Calculated properties

Task: estimate the binary-encounter-Bethe (BEB) theory on Hartree-Fock orbitals with an ωB97M-V threshold result for gaseous AsHCl2 (name: dichloroarsine) (remark: not checked against measurements).
Answer: ⟨σ_ion v⟩ for Maxwellian electrons at kT_e = 2 eV 2e-16 m³/s, ⟨σ_ion v⟩ for Maxwellian electrons at kT_e = 3 eV 1.9e-15 m³/s, ⟨σ_ion v⟩ for Maxwellian electrons at kT_e = 5 eV 1.4e-14 m³/s and ⟨σ_ion v⟩ for Maxwellian electrons at kT_e = 10 eV 7.2e-14 m³/s

Q: What does binary-encounter-Bethe (BEB) theory on Hartree-Fock orbitals with an ωB97M-V threshold give for gaseous S(NH2)2 (name: diamidosulfur) (remark: not checked against measurements)?
A: The ⟨σ_ion v⟩ for Maxwellian electrons at kT_e = 2 eV is 3.3e-16 m³/s, the ⟨σ_ion v⟩ for Maxwellian electrons at kT_e = 3 eV is 2.3e-15 m³/s, the ⟨σ_ion v⟩ for Maxwellian electrons at kT_e = 5 eV is 1.3e-14 m³/s and the ⟨σ_ion v⟩ for Maxwellian electrons at kT_e = 10 eV is 6.3e-14 m³/s.

Task: estimate the binary-encounter-Bethe (BEB) theory on Hartree-Fock orbitals with an ωB97M-V threshold result for gaseous CClI2 (name: chlorodiiodomethyl radical) (remark: not checked against measurements).
Answer: ⟨σ_ion v⟩ for Maxwellian electrons at kT_e = 2 eV 7.5e-16 m³/s, ⟨σ_ion v⟩ for Maxwellian electrons at kT_e = 3 eV 5.1e-15 m³/s, ⟨σ_ion v⟩ for Maxwellian electrons at kT_e = 5 eV 2.8e-14 m³/s and ⟨σ_ion v⟩ for Maxwellian electrons at kT_e = 10 eV 1.2e-13 m³/s

Q: What does binary-encounter-Bethe (BEB) theory on Hartree-Fock orbitals with an ωB97M-V threshold give for gaseous HfCl3(NHtBu) (name: (tert-butylamido)trichlorohafnium) (remark: not checked against measurements; Hartree-Fock's electronic state may differ from DFT's)?
A: The ⟨σ_ion v⟩ for Maxwellian electrons at kT_e = 2 eV is 3.6e-16 m³/s, the ⟨σ_ion v⟩ for Maxwellian electrons at kT_e = 3 eV is 3.6e-15 m³/s, the ⟨σ_ion v⟩ for Maxwellian electrons at kT_e = 5 eV is 2.7e-14 m³/s and the ⟨σ_ion v⟩ for Maxwellian electrons at kT_e = 10 eV is 1.6e-13 m³/s.

Q: What does binary-encounter-Bethe (BEB) theory on Hartree-Fock orbitals with an ωB97M-V threshold give for gaseous SiF3(OSiH3) (name: trifluoro(siloxy)silane) (remark: not checked against measurements)?
A: The ⟨σ_ion v⟩ for Maxwellian electrons at kT_e = 2 eV is 6.7e-17 m³/s, the ⟨σ_ion v⟩ for Maxwellian electrons at kT_e = 3 eV is 7.8e-16 m³/s, the ⟨σ_ion v⟩ for Maxwellian electrons at kT_e = 5 eV is 6.9e-15 m³/s and the ⟨σ_ion v⟩ for Maxwellian electrons at kT_e = 10 eV is 4.7e-14 m³/s.

Q: What does binary-encounter-Bethe (BEB) theory on Hartree-Fock orbitals with an ωB97M-V threshold give for gaseous Ir(acac)(CO) (name: (acetylacetonato)(carbonyl)iridium) (remark: not checked against measurements; Hartree-Fock's electronic state may differ from DFT's)?
A: The ⟨σ_ion v⟩ for Maxwellian electrons at kT_e = 2 eV is 9.2e-16 m³/s, the ⟨σ_ion v⟩ for Maxwellian electrons at kT_e = 3 eV is 5.6e-15 m³/s, the ⟨σ_ion v⟩ for Maxwellian electrons at kT_e = 5 eV is 3.1e-14 m³/s and the ⟨σ_ion v⟩ for Maxwellian electrons at kT_e = 10 eV is 1.5e-13 m³/s.

Task: estimate the binary-encounter-Bethe (BEB) theory on Hartree-Fock orbitals with an ωB97M-V threshold result for gaseous YMe3 (name: trimethylyttrium) (remark: not checked against measurements; Hartree-Fock's electronic state may differ from DFT's).
Answer: ⟨σ_ion v⟩ for Maxwellian electrons at kT_e = 2 eV 8.1e-16 m³/s, ⟨σ_ion v⟩ for Maxwellian electrons at kT_e = 3 eV 5.2e-15 m³/s, ⟨σ_ion v⟩ for Maxwellian electrons at kT_e = 5 eV 2.8e-14 m³/s and ⟨σ_ion v⟩ for Maxwellian electrons at kT_e = 10 eV 1.2e-13 m³/s

Q: What does binary-encounter-Bethe (BEB) theory on Hartree-Fock orbitals with an ωB97M-V threshold give for gaseous CI4 (name: tetraiodomethane) (remark: not checked against measurements)?
A: The ⟨σ_ion v⟩ for Maxwellian electrons at kT_e = 2 eV is 1.4e-15 m³/s, the ⟨σ_ion v⟩ for Maxwellian electrons at kT_e = 3 eV is 9.4e-15 m³/s, the ⟨σ_ion v⟩ for Maxwellian electrons at kT_e = 5 eV is 5e-14 m³/s and the ⟨σ_ion v⟩ for Maxwellian electrons at kT_e = 10 eV is 2.1e-13 m³/s.

Q: What does binary-encounter-Bethe (BEB) theory on Hartree-Fock orbitals with an ωB97M-V threshold give for gaseous Cu(acac)(NCMe) (name: (acetonitrile)(acetylacetonato)copper) (remark: not checked against measurements; its ionization threshold is unsure; Hartree-Fock's electronic state may differ from DFT's)?
A: The ⟨σ_ion v⟩ for Maxwellian electrons at kT_e = 2 eV is 1e-15 m³/s, the ⟨σ_ion v⟩ for Maxwellian electrons at kT_e = 3 eV is 5.5e-15 m³/s, the ⟨σ_ion v⟩ for Maxwellian electrons at kT_e = 5 eV is 2.9e-14 m³/s and the ⟨σ_ion v⟩ for Maxwellian electrons at kT_e = 10 eV is 1.5e-13 m³/s.

Task: estimate the binary-encounter-Bethe (BEB) theory on Hartree-Fock orbitals with an ωB97M-V threshold result for gaseous GaMe2(NC4H8) (name: dimethyl(pyrrolidino)gallium) (remark: not checked against measurements).
Answer: ⟨σ_ion v⟩ for Maxwellian electrons at kT_e = 2 eV 6.7e-16 m³/s, ⟨σ_ion v⟩ for Maxwellian electrons at kT_e = 3 eV 4.6e-15 m³/s, ⟨σ_ion v⟩ for Maxwellian electrons at kT_e = 5 eV 2.8e-14 m³/s and ⟨σ_ion v⟩ for Maxwellian electrons at kT_e = 10 eV 1.4e-13 m³/s

Q: What does binary-encounter-Bethe (BEB) theory on Hartree-Fock orbitals with an ωB97M-V threshold give for gaseous SnEt3 (name: triethyltin) (remark: not checked against measurements)?
A: The ⟨σ_ion v⟩ for Maxwellian electrons at kT_e = 2 eV is 1.1e-15 m³/s, the ⟨σ_ion v⟩ for Maxwellian electrons at kT_e = 3 eV is 6.2e-15 m³/s, the ⟨σ_ion v⟩ for Maxwellian electrons at kT_e = 5 eV is 3.3e-14 m³/s and the ⟨σ_ion v⟩ for Maxwellian electrons at kT_e = 10 eV is 1.6e-13 m³/s.

Task: estimate the binary-encounter-Bethe (BEB) theory on Hartree-Fock orbitals with an ωB97M-V threshold result for gaseous SiF4(NH3) (name: amminetetrafluorosilicon) (remark: not checked against measurements; its ionization threshold is unsure).
Answer: ⟨σ_ion v⟩ for Maxwellian electrons at kT_e = 2 eV 1.8e-17 m³/s, ⟨σ_ion v⟩ for Maxwellian electrons at kT_e = 3 eV 2.9e-16 m³/s, ⟨σ_ion v⟩ for Maxwellian electrons at kT_e = 5 eV 3.6e-15 m³/s and ⟨σ_ion v⟩ for Maxwellian electrons at kT_e = 10 eV 3.2e-14 m³/s

Task: estimate the binary-encounter-Bethe (BEB) theory on Hartree-Fock orbitals with an ωB97M-V threshold result for gaseous FeS2 (name: iron disulfide) (remark: not checked against measurements; its ionization threshold is unsure; Hartree-Fock's electronic state may differ from DFT's; a ground state's spin is unsure; spin-contaminated).
Answer: ⟨σ_ion v⟩ for Maxwellian electrons at kT_e = 2 eV 4.3e-16 m³/s, ⟨σ_ion v⟩ for Maxwellian electrons at kT_e = 3 eV 3.2e-15 m³/s, ⟨σ_ion v⟩ for Maxwellian electrons at kT_e = 5 eV 1.9e-14 m³/s and ⟨σ_ion v⟩ for Maxwellian electrons at kT_e = 10 eV 8.5e-14 m³/s

Q: What does binary-encounter-Bethe (BEB) theory on Hartree-Fock orbitals with an ωB97M-V threshold give for gaseous Ga(SiH3)3 (name: tris(silyl)gallium) (remark: not checked against measurements)?
A: The ⟨σ_ion v⟩ for Maxwellian electrons at kT_e = 2 eV is 7.2e-16 m³/s, the ⟨σ_ion v⟩ for Maxwellian electrons at kT_e = 3 eV is 5.1e-15 m³/s, the ⟨σ_ion v⟩ for Maxwellian electrons at kT_e = 5 eV is 3e-14 m³/s and the ⟨σ_ion v⟩ for Maxwellian electrons at kT_e = 10 eV is 1.4e-13 m³/s.

Q: What does binary-encounter-Bethe (BEB) theory on Hartree-Fock orbitals with an ωB97M-V threshold give for gaseous AsClBr2 (name: dibromochloroarsine) (remark: not checked against measurements)?
A: The ⟨σ_ion v⟩ for Maxwellian electrons at kT_e = 2 eV is 3.4e-16 m³/s, the ⟨σ_ion v⟩ for Maxwellian electrons at kT_e = 3 eV is 3.1e-15 m³/s, the ⟨σ_ion v⟩ for Maxwellian electrons at kT_e = 5 eV is 2.1e-14 m³/s and the ⟨σ_ion v⟩ for Maxwellian electrons at kT_e = 10 eV is 1.1e-13 m³/s.

Task: estimate the binary-encounter-Bethe (BEB) theory on Hartree-Fock orbitals with an ωB97M-V threshold result for gaseous IrMe(CO)3 (name: tricarbonyl(methyl)iridium) (remark: not checked against measurements; Hartree-Fock's electronic state may differ from DFT's).
Answer: ⟨σ_ion v⟩ for Maxwellian electrons at kT_e = 2 eV 4.7e-16 m³/s, ⟨σ_ion v⟩ for Maxwellian electrons at kT_e = 3 eV 3.3e-15 m³/s, ⟨σ_ion v⟩ for Maxwellian electrons at kT_e = 5 eV 2e-14 m³/s and ⟨σ_ion v⟩ for Maxwellian electrons at kT_e = 10 eV 1e-13 m³/s

Task: estimate the binary-encounter-Bethe (BEB) theory on Hartree-Fock orbitals with an ωB97M-V threshold result for gaseous WOI (name: iodooxotungsten) (remark: not checked against measurements; Hartree-Fock's electronic state may differ from DFT's).
Answer: ⟨σ_ion v⟩ for Maxwellian electrons at kT_e = 2 eV 4.4e-16 m³/s, ⟨σ_ion v⟩ for Maxwellian electrons at kT_e = 3 eV 3.3e-15 m³/s, ⟨σ_ion v⟩ for Maxwellian electrons at kT_e = 5 eV 1.9e-14 m³/s and ⟨σ_ion v⟩ for Maxwellian electrons at kT_e = 10 eV 8.8e-14 m³/s

Q: What does binary-encounter-Bethe (BEB) theory on Hartree-Fock orbitals with an ωB97M-V threshold give for gaseous MoO(OMe) (name: methoxooxomolybdenum) (remark: not checked against measurements; Hartree-Fock's electronic state may differ from DFT's)?
A: The ⟨σ_ion v⟩ for Maxwellian electrons at kT_e = 2 eV is 3.7e-16 m³/s, the ⟨σ_ion v⟩ for Maxwellian electrons at kT_e = 3 eV is 2.3e-15 m³/s, the ⟨σ_ion v⟩ for Maxwellian electrons at kT_e = 5 eV is 1.3e-14 m³/s and the ⟨σ_ion v⟩ for Maxwellian electrons at kT_e = 10 eV is 6.7e-14 m³/s.

Q: What does binary-encounter-Bethe (BEB) theory on Hartree-Fock orbitals with an ωB97M-V threshold give for gaseous Hf(OMe)4 (name: tetramethoxohafnium) (remark: not checked against measurements; Hartree-Fock's electronic state may differ from DFT's)?
A: The ⟨σ_ion v⟩ for Maxwellian electrons at kT_e = 2 eV is 4.4e-16 m³/s, the ⟨σ_ion v⟩ for Maxwellian electrons at kT_e = 3 eV is 3.6e-15 m³/s, the ⟨σ_ion v⟩ for Maxwellian electrons at kT_e = 5 eV is 2.4e-14 m³/s and the ⟨σ_ion v⟩ for Maxwellian electrons at kT_e = 10 eV is 1.3e-13 m³/s.

Q: What does binary-encounter-Bethe (BEB) theory on Hartree-Fock orbitals with an ωB97M-V threshold give for gaseous Cr(CO)6 (name: hexacarbonylchromium) (remark: not checked against measurements; its ionization threshold is unsure; Hartree-Fock's electronic state may differ from DFT's)?
A: The ⟨σ_ion v⟩ for Maxwellian electrons at kT_e = 2 eV is 5.3e-16 m³/s, the ⟨σ_ion v⟩ for Maxwellian electrons at kT_e = 3 eV is 3.1e-15 m³/s, the ⟨σ_ion v⟩ for Maxwellian electrons at kT_e = 5 eV is 1.8e-14 m³/s and the ⟨σ_ion v⟩ for Maxwellian electrons at kT_e = 10 eV is 9.8e-14 m³/s.

Q: What does binary-encounter-Bethe (BEB) theory on Hartree-Fock orbitals with an ωB97M-V threshold give for gaseous InBr3(thf) (name: tribromo(tetrahydrofuran)indium) (remark: not checked against measurements)?
A: The ⟨σ_ion v⟩ for Maxwellian electrons at kT_e = 2 eV is 7.3e-16 m³/s, the ⟨σ_ion v⟩ for Maxwellian electrons at kT_e = 3 eV is 6e-15 m³/s, the ⟨σ_ion v⟩ for Maxwellian electrons at kT_e = 5 eV is 3.8e-14 m³/s and the ⟨σ_ion v⟩ for Maxwellian electrons at kT_e = 10 eV is 1.9e-13 m³/s.

Q: What does binary-encounter-Bethe (BEB) theory on Hartree-Fock orbitals with an ωB97M-V threshold give for gaseous Al(acac)3 (name: tris(acetylacetonato)aluminium) (remark: not checked against measurements)?
A: The ⟨σ_ion v⟩ for Maxwellian electrons at kT_e = 2 eV is 1.3e-15 m³/s, the ⟨σ_ion v⟩ for Maxwellian electrons at kT_e = 3 eV is 8.8e-15 m³/s, the ⟨σ_ion v⟩ for Maxwellian electrons at kT_e = 5 eV is 5.3e-14 m³/s and the ⟨σ_ion v⟩ for Maxwellian electrons at kT_e = 10 eV is 2.8e-13 m³/s.

Q: What does binary-encounter-Bethe (BEB) theory on Hartree-Fock orbitals with an ωB97M-V threshold give for gaseous Cd(OH) (name: hydroxocadmium) (remark: not checked against measurements)?
A: The ⟨σ_ion v⟩ for Maxwellian electrons at kT_e = 2 eV is 3.1e-16 m³/s, the ⟨σ_ion v⟩ for Maxwellian electrons at kT_e = 3 eV is 1.9e-15 m³/s, the ⟨σ_ion v⟩ for Maxwellian electrons at kT_e = 5 eV is 9.7e-15 m³/s and the ⟨σ_ion v⟩ for Maxwellian electrons at kT_e = 10 eV is 4.4e-14 m³/s.

Task: estimate the binary-encounter-Bethe (BEB) theory on Hartree-Fock orbitals with an ωB97M-V threshold result for gaseous SiMe2(NHtBu) (name: (tert-butylamido)dimethylsilicon) (remark: not checked against measurements).
Answer: ⟨σ_ion v⟩ for Maxwellian electrons at kT_e = 2 eV 1.1e-15 m³/s, ⟨σ_ion v⟩ for Maxwellian electrons at kT_e = 3 eV 5.7e-15 m³/s, ⟨σ_ion v⟩ for Maxwellian electrons at kT_e = 5 eV 3.1e-14 m³/s and ⟨σ_ion v⟩ for Maxwellian electrons at kT_e = 10 eV 1.5e-13 m³/s